Calculated properties

formula & space group & method & volume dependence of the magnetic moment, ∂ln m/∂ln V & B [GPa] \\
\hline
FeRhCu2 & I-4m2 & r²SCAN & 0.37 & 188 \\
Ti2FeIr2CuGa2 & P-4m2 & r²SCAN & 2.36 & 191 \\
Ti9Ga2Al & P4/mmm & r²SCAN & 6.15 & 111 \\
Fe9Co7 & Pm-3m & r²SCAN & 0.33 & 203 \\
Sc8C4N & R-3m & r²SCAN & 0.22 & 110 \\
NiTi2S4 & C2/m & r²SCAN & 5.16 & 79.1 \\
La6IrSe5 & C2/m & r2SCAN+rVV10 & 9.31 & 65.2 \\
Mn4ZnSiC2 & P-6m2 & r²SCAN & 0.74 & 167 \\